ZnS [P63mc], +1.6% biaxial strain in the (11-20) plane by GLLB-SC -> mean electron effective mass 0.20 m_e; vs experiment: unstrained ZnS (phase not stated): electron mass 0.28 m_e (at Γ)